Simulation summary

non-crystalline In–Ga–Zn oxide with [In]:[Ga]:[Zn] = 1:1:2, O atom (bonded to 1 In and 3 Zn at 1.94 to 2.10 Å), pristine structure from quench run 1; r²SCAN with semicore states (remark: such values missed their lab check; a learned potential made the glass); nuclear quadrupole coupling constant C_Q of ¹⁷O: 1.86 MHz
low-density non-crystalline InGaZnO4 (mass density 5.53 g/cm³), O atom (bonded to 1 Ga and 2 Zn at 1.84 to 1.93 Å), pristine structure from quench run 5; r²SCAN with semicore states (remark: such values missed their lab check; a learned potential made the glass); nuclear quadrupole coupling constant C_Q of ¹⁷O: 5.38 MHz
non-crystalline In–Ga–Zn oxide with [In]:[Ga]:[Zn] = 2:1:2, O atom (bonded to 2 In and 1 Zn; to 2 In and 2 Zn without the defect; 3.62 Å from the defect) at an O vacancy holding two H (charge +2; as one H on metal and a hydroxyl; the missing O was bonded to 1 In, 1 Ga and 2 Zn; nearest metals Zn at 1.8 Å, Zn at 2.0 Å, Ga at 2.2 Å, In at 2.9 Å and Zn at 3.3 Å); DFT-r2SCAN (remark: such values missed their lab check; a learned potential made the glass); nuclear quadrupole coupling constant C_Q of ¹⁷O: 4.70 MHz; electric field gradient asymmetry parameter: 0.28
non-crystalline In–Ga–Zn oxide with [In]:[Ga]:[Zn] = 2:2:1, O atom (bonded to 3 In and 1 Zn at 1.98 to 2.27 Å), pristine structure from quench run 5; r²SCAN with semicore states (remark: such values missed their lab check; a learned potential made the glass); nuclear quadrupole coupling constant C_Q of ¹⁷O: 1.17 MHz
non-crystalline In–Ga–Zn oxide with [In]:[Ga]:[Zn] = 10:1:1, O atom (bonded to 4 In; 3.27 Å from the defect) at interstitial H (charge +1; as a hydroxyl; nearest metals Ga at 2.4 Å, In at 2.6 Å, In at 2.9 Å, In at 3.1 Å and In at 3.3 Å); LAK on r²SCAN geometries (remark: such values missed their lab check; a learned potential made the glass; includes a lasting rearrangement of the glass; the sign means little, as η is near 1); nuclear quadrupole coupling constant C_Q of ¹⁷O: -1.26 MHz
non-crystalline In–Ga–Zn oxide with [In]:[Ga]:[Zn] = 1:4:1, O atom (bonded to 4 Ga; 3.62 Å from the defect) at an O vacancy (charge 0; the missing O was bonded to 3 Ga; nearest metals Ga at 1.6 Å, Ga at 1.7 Å, Ga at 2.4 Å, Ga at 2.8 Å and Ga at 3.2 Å); HSE06 on r²SCAN geometries (remark: such values missed their lab check; a learned potential made the glass); nuclear quadrupole coupling constant C_Q of ¹⁷O: 2.93 MHz
a-InZnO (In:Zn = 1:1), O atom (bonded to 1 In and 3 Zn at 1.93 to 2.18 Å) (the lower in coupling of 2 such), pristine structure from quench run 2; HSE06 on r²SCAN geometries (remark: such values missed their lab check; a learned potential made the glass); nuclear quadrupole coupling constant C_Q of ¹⁷O: -2.21 MHz
a-GaZnO (Ga:Zn = 2:1), O atom (bonded to 2 Ga and 1 Zn; 2.45 Å from the defect) at an O vacancy holding two H (charge 0; as two H on metals; the missing O was bonded to 3 Ga; nearest metals Ga at 1.6 Å, Ga at 2.2 Å, Ga at 3.1 Å, Zn at 3.2 Å and Ga at 3.3 Å); DFT-r2SCAN (remark: such values missed their lab check; a learned potential made the glass); nuclear quadrupole coupling constant C_Q of ¹⁷O: 4.93 MHz; electric field gradient asymmetry parameter: 0.83
non-crystalline In–Ga–Zn oxide with [In]:[Ga]:[Zn] = 1:1:4, O atom (neighbours Ga at 1.90 Å (which has 5 O), In at 2.10 Å (6 O), Zn at 2.11 Å (4 O), Zn at 2.20 Å (4 O); 2.79 Å from the defect) at an O vacancy (charge 0; the missing O was bonded to 1 Ga and 3 Zn; nearest metals Zn at 1.5 Å, Ga at 1.6 Å, Zn at 2.2 Å, Zn at 2.6 Å and Zn at 2.8 Å); HSE06 on r²SCAN geometries (remark: such values missed their lab check; a learned potential made the glass; includes a lasting rearrangement of the glass); nuclear quadrupole coupling constant C_Q of ¹⁷O: 3.53 MHz; electric field gradient asymmetry parameter: 0.78
amorphous In-Ga oxide (In:Ga = 1:2), O atom (bonded to 1 In and 2 Ga; 2.92 Å from the defect) at an O vacancy holding one H (charge -1; as H on metal; the missing O was bonded to 4 Ga; nearest metals Ga at 1.7 Å, Ga at 2.0 Å, Ga at 2.2 Å, Ga at 2.2 Å and Ga at 3.3 Å); DFT-r2SCAN (remark: such values missed their lab check; a learned potential made the glass; it may ionize in a larger cell; metals trap two of the electrons, and in HSE06 such forms are almost never as stable as charge +1); nuclear quadrupole coupling constant C_Q of ¹⁷O: 5.29 MHz; electric field gradient asymmetry parameter: 0.45
amorphous In-Ga-Zn oxide (In:Ga:Zn = 3:1:2), O atom (bonded to 3 In and 1 Zn; 2.52 Å from the defect) at interstitial H (charge -1; as a hydroxyl; nearest metals Ga at 2.4 Å, In at 2.6 Å, Zn at 2.7 Å, In at 2.7 Å and In at 2.9 Å); DFT-r2SCAN (remark: such values missed their lab check; a learned potential made the glass; metals trap two of the electrons, and in HSE06 such forms are almost never as stable as charge +1; includes a lasting rearrangement of the glass); nuclear quadrupole coupling constant C_Q of ¹⁷O: 3.16 MHz; electric field gradient asymmetry parameter: 0.23
non-crystalline In–Ga–Zn oxide with [In]:[Ga]:[Zn] = 2:1:1, O atom (bonded to 3 In; 3.51 Å from the defect) at an O vacancy holding two H (charge +2; as one H on metal and a hydroxyl; the missing O was bonded to 3 In; nearest metals In at 1.9 Å, In at 2.1 Å, In at 2.3 Å, In at 3.1 Å and Ga at 3.3 Å); DFT-r2SCAN (remark: such values missed their lab check; a learned potential made the glass); nuclear quadrupole coupling constant C_Q of ¹⁷O: 3.02 MHz; electric field gradient asymmetry parameter: 0.56
amorphous In2O3 (a-In2O3), O atom (bonded to 3 In; 3.91 Å from the defect) at interstitial H (charge +1; as a hydroxyl; nearest metals In at 2.5 Å, In at 2.5 Å, In at 2.6 Å, In at 2.7 Å and In at 2.8 Å); HSE06 on r²SCAN geometries (remark: such values missed their lab check; a learned potential made the glass); nuclear quadrupole coupling constant C_Q of ¹⁷O: 5.72 MHz
amorphous In-Ga-Zn oxide (In:Ga:Zn = 2:3:1), O atom (bonded to 1 In, 1 Ga and 1 Zn; to 1 In, 1 Ga and 2 Zn without the defect; 2.38 Å from the defect) at interstitial H (charge -1; as H on metal; nearest metals Ga at 1.5 Å, Ga at 1.9 Å, Ga at 3.1 Å, Ga at 3.6 Å and In at 3.8 Å); DFT-r2SCAN (remark: such values missed their lab check; a learned potential made the glass; usually not the lowest form at this charge; includes a lasting rearrangement of the glass); nuclear quadrupole coupling constant C_Q of ¹⁷O: 6.08 MHz; electric field gradient asymmetry parameter: 0.03
amorphous In-Ga-Zn oxide (In:Ga:Zn = 1:3:6), O atom (bonded to 1 Ga and 4 Zn at 1.84 to 2.49 Å), defect-free, quenched sample 2; HSE06 on r²SCAN geometries (remark: such values missed their lab check; a learned potential made the glass; the sign means little, as η is near 1); nuclear quadrupole coupling constant C_Q of ¹⁷O: 2.80 MHz
non-crystalline In–Ga–Zn oxide with [In]:[Ga]:[Zn] = 2:1:3, O atom (bonded to 2 In and 2 Zn; to 3 In and 2 Zn without the defect; 3.16 Å from the defect) at an O vacancy holding one H (charge -1; as H on metal; the missing O was bonded to 1 In and 2 Zn; nearest metals Zn at 1.9 Å, Zn at 2.2 Å, In at 2.4 Å, In at 2.8 Å and Zn at 3.1 Å); DFT-r2SCAN (remark: such values missed their lab check; a learned potential made the glass; it may ionize in a larger cell; metals trap two of the electrons, and in HSE06 such forms are almost never as stable as charge +1; the sign means little, as η is near 1); nuclear quadrupole coupling constant C_Q of ¹⁷O: 1.79 MHz; electric field gradient asymmetry parameter: 0.99
non-crystalline In–Ga–Zn oxide with [In]:[Ga]:[Zn] = 4:1:1, O atom (bonded to 3 In and 1 Ga; 2.94 Å from the defect) at an O vacancy (charge 0; the missing O was bonded to 3 In and 1 Zn; nearest metals In at 1.7 Å, In at 2.1 Å, Zn at 2.3 Å, In at 2.4 Å and Zn at 3.3 Å); LAK on r²SCAN geometries (remark: such values missed their lab check; a learned potential made the glass; it may ionize in a larger cell); nuclear quadrupole coupling constant C_Q of ¹⁷O: -2.76 MHz
a-InZnO (In:Zn = 1:3), O atom (of a hydroxyl; neighbours Zn at 1.93 Å (which has 4 O), Zn at 2.06 Å (3 O), In at 2.34 Å (6 O); H at 0.983 Å; 0.98 Å from the defect) at interstitial H (charge -1; as a hydroxyl; nearest metals Zn at 2.2 Å, Zn at 2.4 Å, Zn at 2.4 Å, In at 2.6 Å and Zn at 2.7 Å); HSE06 on r²SCAN geometries (remark: such values missed their lab check; a learned potential made the glass; it may ionize in a larger cell; metals trap two of the electrons, and in HSE06 such forms are almost never as stable as charge +1; includes a lasting rearrangement of the glass); nuclear quadrupole coupling constant C_Q of ¹⁷O: -5.58 MHz; electric field gradient asymmetry parameter: 0.28
non-crystalline In–Ga–Zn oxide with [In]:[Ga]:[Zn] = 1:3:2, O atom (bonded to 2 Ga and 1 Zn; 3.00 Å from the defect) at an O vacancy holding one H (charge +1; as H on metal; the missing O was bonded to 3 Ga; nearest metals Ga at 1.7 Å, Ga at 1.9 Å, Ga at 2.0 Å, Zn at 3.5 Å and Zn at 3.5 Å); HSE06 on r²SCAN geometries (remark: such values missed their lab check; a learned potential made the glass); nuclear quadrupole coupling constant C_Q of ¹⁷O: 5.87 MHz
amorphous Ga2O3 (a-Ga2O3), O atom (bonded to 3 Ga at 1.83 to 1.99 Å) (the higher in coupling of 2 such), pristine structure from quench run 4; r²SCAN with semicore states (remark: such values missed their lab check; a learned potential made the glass); nuclear quadrupole coupling constant C_Q of ¹⁷O: 6.64 MHz
non-crystalline In–Ga–Zn oxide with [In]:[Ga]:[Zn] = 3:1:1, O atom (bonded to 3 In and 1 Ga; to 2 In and 1 Ga without the defect; 2.88 Å from the defect) at interstitial H (charge -1; as a hydroxyl; nearest metals In at 2.7 Å, In at 2.7 Å, In at 2.9 Å, In at 3.0 Å and Ga at 3.0 Å); LAK on r²SCAN geometries (remark: such values missed their lab check; a learned potential made the glass; metals trap two of the electrons, and in HSE06 such forms are almost never as stable as charge +1); nuclear quadrupole coupling constant C_Q of ¹⁷O: 2.33 MHz
a-InZnO (In:Zn = 5:1), O atom (bonded to 3 In and 1 Zn; to 4 In without the defect; 3.13 Å from the defect) at an O vacancy holding one H (charge +1; as H on metal; the missing O was bonded to 4 In; nearest metals In at 2.0 Å, In at 2.2 Å, In at 2.8 Å, In at 3.0 Å and In at 3.6 Å); HSE06 on r²SCAN geometries (remark: such values missed their lab check; a learned potential made the glass; the sign means little, as η is near 1); nuclear quadrupole coupling constant C_Q of ¹⁷O: 3.98 MHz
non-crystalline In–Ga–Zn oxide with [In]:[Ga]:[Zn] = 3:2:1, O atom (bonded to 2 In and 1 Ga; 3.30 Å from the defect) at an O vacancy (charge +2; the missing O was bonded to 3 In and 1 Ga; nearest metals In at 2.1 Å, In at 2.5 Å, In at 2.5 Å, Ga at 2.8 Å and Ga at 3.7 Å); HSE06 on r²SCAN geometries (remark: such values missed their lab check; a learned potential made the glass); nuclear quadrupole coupling constant C_Q of ¹⁷O: 6.41 MHz
amorphous In-Ga-Zn oxide (In:Ga:Zn = 4:2:3), O atom (bonded to 1 In, 1 Ga and 1 Zn; 2.06 Å from the defect) at interstitial H (charge +1; as a hydroxyl; nearest metals Zn at 2.3 Å, Zn at 2.4 Å, Zn at 2.4 Å, In at 2.5 Å and Ga at 3.0 Å); HSE06 on r²SCAN geometries (remark: such values missed their lab check; a learned potential made the glass); nuclear quadrupole coupling constant C_Q of ¹⁷O: 4.80 MHz
non-crystalline In–Ga–Zn oxide with [In]:[Ga]:[Zn] = 5:1:6, O atom (bonded to 2 In, 1 Ga and 1 Zn; 3.56 Å from the defect) at interstitial H (charge +1; as a hydroxyl; nearest metals Zn at 2.6 Å, Ga at 2.7 Å, Zn at 2.8 Å, Zn at 2.8 Å and In at 2.9 Å); DFT-r2SCAN (remark: such values missed their lab check; a learned potential made the glass); nuclear quadrupole coupling constant C_Q of ¹⁷O: 1.54 MHz; electric field gradient asymmetry parameter: 0.77